Calculated properties

Within r²SCAN-D4//ωB97X-D3(BJ), the gas-phase ion-pair formation e⁻ + Ru(CO)(PMe3) → Ru(CO)⁻ + PMe3⁺ + e⁻ (remark: not checked against measurements; a ground state's spin is unsure) is found to have a 0 K thermochemical threshold energy of 8.25 eV. Within CCSD(T)//ωB97X-D3(BJ), the gas-phase ion-pair formation e⁻ + IrHCl → IrCl⁺ + H⁻ + e⁻ (remark: not checked against measurements) is found to have a 0 K thermochemical threshold energy of 11.23 eV. the gas-phase DEA reaction HNO + e⁻ → NO + H⁻ was studied in PBE0-D3(BJ)//ωB97X-D3(BJ) (remark: not checked against measurements), where its 0 K thermochemical threshold energy equals 1.29 eV. ion-pair dissociation of gaseous RuI into Ru⁺ and I⁻ by electron impact was studied in B2GP-PLYP-D3(BJ)//ωB97X-D3(BJ) (remark: not checked against measurements; includes a large, rough spin-orbit shift; an atom's spin-orbit lowering may be too small), where its 0 K thermochemical threshold energy equals 6.85 eV. the gas-phase dissociative ionization e⁻ + CH2Ph → C7H6⁺ (SMILES [CH]c1ccccc1) + H + 2 e⁻ (parent molecule: benzyl radical) was studied in ωB97M-V//ωB97X-D3(BJ) (remark: not checked against measurements), where its 0 K thermochemical threshold energy equals 12.10 eV. Within PBE0-D3(BJ)//ωB97X-D3(BJ), the gas-phase dissociative ionization e⁻ + SiCl2(NMe2)2 → SiCl2(NMe2)⁺ + NMe2 + 2 e⁻ (remark: not checked against measurements) is found to have a 0 K thermochemical threshold energy of 10.69 eV. the gas-phase ion-pair formation e⁻ + GeFI3 → GeFI2⁺ + I⁻ + e⁻ was studied in PBE0-D3(BJ)//ωB97X-D3(BJ) (remark: not checked against measurements), where its 0 K thermochemical threshold energy equals 7.55 eV. Within ωB97M-V//ωB97X-D3(BJ), the gas-phase dissociative ionization e⁻ + SnCl3(OtBu) → SnCl3⁺ + OtBu + 2 e⁻ (remark: not checked against measurements) is found to have a 0 K thermochemical threshold energy of 11.86 eV. Within ωB97M-V//ωB97X-D3(BJ), the gas-phase dissociative ionization e⁻ + AlH(OMe) → AlH⁺ + OCH3 + 2 e⁻ (remark: not checked against measurements) is found to have a 0 K thermochemical threshold energy of 11.44 eV. Within B2GP-PLYP-D3(BJ)//ωB97X-D3(BJ), the gas-phase dissociative ionization e⁻ + SnCl3(NH2) → SnCl2(NH2) + Cl⁺ + 2 e⁻ (remark: not checked against measurements) is found to have a 0 K thermochemical threshold energy of 16.42 eV. dissociative electron capture by gaseous SiCl<sub>3</sub>(OH) to form the SiCl<sub>3</sub>⁻ anion and neutral OH was studied in B2GP-PLYP-D3(BJ)//ωB97X-D3(BJ) (remark: not checked against measurements), where its 0 K thermochemical threshold energy equals 2.62 eV. the gas-phase ion-pair dissociation e⁻ + ReCl<sub>4</sub> → ReCl<sub>3</sub>⁺ + Cl⁻ + e⁻ was studied in PBE0-D3(BJ)//ωB97X-D3(BJ) (remark: not checked against measurements), where its 0 K thermochemical threshold energy equals 7.95 eV. the ion-pair channel e⁻ + Si<sub>2</sub>H<sub>5</sub>(NiPr<sub>2</sub>)(g) → NiPr<sub>2</sub>⁺(g, rearranged) + Si<sub>2</sub>H<sub>5</sub>⁻(g) + e⁻ (parent molecule: (diisopropylamino)disilane) was studied in B2GP-PLYP-D3(BJ)//ωB97X-D3(BJ) (remark: not checked against measurements), where its 0 K thermochemical threshold energy equals 6.99 eV. the gas-phase reaction e + SeO<sub>2</sub>(OH) → SeO(OH) + O⁺ + 2e was studied in B2GP-PLYP-D3(BJ)//ωB97X-D3(BJ) (remark: not checked against measurements), where its 0 K thermochemical threshold energy equals 16.08 eV. Within CCSD(T)//ωB97X-D3(BJ), the gas-phase dissociative ionization e⁻ + EtCHO → CH2CHO⁺ (rearranged) + CH3 + 2 e⁻ (parent molecule: propanal) is found to have a 0 K thermochemical threshold energy of 12.61 eV. the gas-phase dissociative electron attachment e⁻ + Ni(MeCp)H → NiH + MeCp⁻ was studied in r²SCAN-D4//ωB97X-D3(BJ) (remark: not checked against measurements), where its 0 K thermochemical threshold energy equals 1.52 eV.